## a-InGaZnO (In:Ga:Zn = 1:1:4), O atom (bonded to 2 In and 1 Zn; 1.81 Å from the defect) at interstitial H (charge +1; as a hydroxyl; nearest metals In at 2.5 Å, Zn at 2.5 Å, Zn at 2.5 Å, Zn at 2.7 Å and In at 2.8 Å)
r2SCAN results
remark: not checked against measurements; a learned potential made the glass; includes a lasting rearrangement of the glass; without the cell's charged background, about 0.2 eV higher per unit of positive charge; with the core hole its sign may differ
initial-state ΔBE(O 1s) vs. the O mean in the defect-free film: -0.41 eV
O 1s BE shift (initial state only, same atom, defective minus pristine): 0.17 eV

## amorphous In2O3, O atom (bonded to 3 In; to 4 In without the defect; 2.78 Å from the defect) at an O vacancy holding two H (charge +2; as one H on metal and a hydroxyl; the missing O was bonded to 4 In; nearest metals In at 1.9 Å, In at 2.2 Å, In at 2.3 Å, In at 2.5 Å and In at 3.7 Å)
r2SCAN results
remark: not checked against measurements; a learned potential made the glass; without the cell's charged background, about 0.2 eV higher per unit of positive charge; with the core hole its sign may differ
initial-state ΔBE(O 1s) vs. the O mean in the defect-free film: 0.08 eV
O 1s BE shift (initial state only, same atom, defective minus pristine): 0.30 eV

## a-InGaZnO (In:Ga:Zn = 1:1:2), O atom (bonded to 2 In and 1 Zn; 2.66 Å from the defect) at interstitial H (charge -1; as H on metal; nearest metals Zn at 1.7 Å, In at 1.9 Å, Zn at 2.3 Å, Zn at 2.9 Å and Ga at 3.1 Å)
r2SCAN results
remark: not checked against measurements; a learned potential made the glass; usually not the lowest form at this charge; includes a lasting rearrangement of the glass; without the cell's charged background, about 0.2 eV higher per unit of positive charge; with the core hole its sign may differ
initial-state ΔBE(O 1s) vs. the O mean in the defect-free film: -0.35 eV
O 1s BE shift (initial state only, same atom, defective minus pristine): -0.41 eV

## a-InGaZnO (In:Ga:Zn = 1:2:1), O atom (bonded to 1 In and 2 Ga; to 1 In and 3 Ga without the defect; 3.52 Å from the defect) at interstitial H (charge -1; as a hydroxyl; nearest metals Ga at 2.5 Å, Ga at 2.6 Å, Zn at 2.6 Å, In at 2.8 Å and Ga at 2.8 Å)
r2SCAN results
remark: not checked against measurements; a learned potential made the glass; it may ionize in a larger cell; metals trap two of the electrons, and in HSE06 such forms are almost never as stable as charge +1; without the cell's charged background, about 0.2 eV higher per unit of positive charge; with the core hole its sign may differ
initial-state ΔBE(O 1s) vs. the O mean in the defect-free film: -0.42 eV
O 1s BE shift (initial state only, same atom, defective minus pristine): -0.10 eV

## a-InGaZnO (In:Ga:Zn = 3:2:1), O atom (bonded to 3 In; 3.96 Å from the defect) at interstitial H (charge +1; as a hydroxyl; nearest metals In at 2.5 Å, In at 2.7 Å, In at 2.7 Å, In at 2.9 Å and Ga at 2.9 Å)
r2SCAN results
remark: not checked against measurements; a learned potential made the glass; without the cell's charged background, about 0.2 eV higher per unit of positive charge; with the core hole its sign may differ
initial-state ΔBE(O 1s) vs. the O mean in the defect-free film: 0.20 eV
O 1s BE shift (initial state only, same atom, defective minus pristine): 0.23 eV

## reduced-density amorphous InGaZnO$_4$ (ρ = 5.53 g cm⁻³), O atom (bonded to 1 In, 1 Ga and 2 Zn; 2.95 Å from the defect) at interstitial H (charge -1; as a hydroxyl; nearest metals Zn at 2.5 Å, Ga at 2.6 Å, In at 2.7 Å, Zn at 2.8 Å and Ga at 3.0 Å)
r2SCAN results
remark: not checked against measurements; a learned potential made the glass; the structure isn't a minimum in HSE06; metals trap two of the electrons, and in HSE06 such forms are almost never as stable as charge +1; includes a lasting rearrangement of the glass; without the cell's charged background, about 0.2 eV higher per unit of positive charge; with the core hole its sign may differ
initial-state ΔBE(O 1s) vs. the O mean in the defect-free film: 0.23 eV
O 1s BE shift (initial state only, same atom, defective minus pristine): -0.05 eV

## a-InGaZnO (In:Ga:Zn = 3:1:2), O atom (bonded to 2 In and 1 Ga; 3.06 Å from the defect) at an O vacancy holding two H (charge +2; as one H on metal and a hydroxyl; the missing O was bonded to 2 In and 1 Ga; nearest metals In at 2.1 Å, In at 2.4 Å, Ga at 2.4 Å, Ga at 3.2 Å and Zn at 3.5 Å)
r2SCAN results
remark: not checked against measurements; a learned potential made the glass; without the cell's charged background, about 0.2 eV higher per unit of positive charge; with the core hole its sign may differ
initial-state ΔBE(O 1s) vs. the O mean in the defect-free film: 0.42 eV
O 1s BE shift (initial state only, same atom, defective minus pristine): 0.34 eV

## amorphous In-Ga-Zn oxide (In:Ga:Zn = 4:2:3), O atom (bonded to 2 In and 1 Zn; 3.24 Å from the defect) at interstitial H (charge -1; as H on metal; nearest metals Zn at 1.6 Å, Zn at 2.0 Å, Ga at 2.5 Å, In at 3.2 Å and In at 3.2 Å)
r2SCAN results
remark: not checked against measurements; a learned potential made the glass; usually not the lowest form at this charge; without the cell's charged background, about 0.2 eV higher per unit of positive charge; with the core hole its sign may differ
initial-state ΔBE(O 1s) vs. the O mean in the defect-free film: 0.01 eV
O 1s BE shift (initial state only, same atom, defective minus pristine): -0.09 eV

## amorphous Ga-Zn oxide (Ga:Zn = 2:1), O atom (bonded to 2 Ga and 1 Zn; 3.03 Å from the defect) at interstitial H (charge -1; as H on metal; nearest metals Zn at 1.7 Å, Zn at 1.8 Å, Zn at 1.9 Å, Ga at 3.1 Å and Ga at 3.5 Å)
r2SCAN results
remark: not checked against measurements; a learned potential made the glass; usually not the lowest form at this charge; includes a lasting rearrangement of the glass; without the cell's charged background, about 0.2 eV higher per unit of positive charge; with the core hole its sign may differ
initial-state ΔBE(O 1s) vs. the O mean in the defect-free film: 0.23 eV
O 1s BE shift (initial state only, same atom, defective minus pristine): 0.04 eV

## Ga-Zn-O in the amorphous phase (Ga:Zn at. ratio 1:5), O atom (bonded to 1 Ga and 2 Zn; 3.63 Å from the defect) at interstitial H (charge -1; as H on metal; nearest metals Zn at 1.6 Å, Zn at 1.8 Å, Zn at 1.9 Å, Zn at 3.3 Å and Zn at 3.4 Å)
r2SCAN results
remark: not checked against measurements; a learned potential made the glass; usually not the lowest form at this charge; without the cell's charged background, about 0.2 eV higher per unit of positive charge; with the core hole its sign may differ
initial-state ΔBE(O 1s) vs. the O mean in the defect-free film: -0.11 eV
O 1s BE shift (initial state only, same atom, defective minus pristine): 0.04 eV

## a-InGaZnO (In:Ga:Zn = 1:3:2), O atom (bonded to 1 In and 3 Zn; 2.68 Å from the defect) at an O vacancy holding one H (charge +1; as H on metal; the missing O was bonded to 1 Ga and 3 Zn; nearest metals Ga at 1.7 Å, Zn at 2.1 Å, Zn at 2.1 Å, Zn at 2.3 Å and Ga at 3.0 Å)
r2SCAN results
remark: not checked against measurements; a learned potential made the glass; without the cell's charged background, about 0.2 eV higher per unit of positive charge; with the core hole its sign may differ
initial-state ΔBE(O 1s) vs. the O mean in the defect-free film: -0.27 eV
O 1s BE shift (initial state only, same atom, defective minus pristine): 0.45 eV

## Ga$_2$O$_3$ in the amorphous state, O atom (bonded to 3 Ga; 3.02 Å from the defect) at interstitial H (charge -1; as H on metal; nearest metals Ga at 1.5 Å, Ga at 2.7 Å, Ga at 2.9 Å, Ga at 3.1 Å and Ga at 3.4 Å)
r2SCAN results
remark: not checked against measurements; a learned potential made the glass; usually not the lowest form at this charge; without the cell's charged background, about 0.2 eV higher per unit of positive charge; with the core hole its sign may differ
initial-state ΔBE(O 1s) vs. the O mean in the defect-free film: -0.50 eV
O 1s BE shift (initial state only, same atom, defective minus pristine): -0.06 eV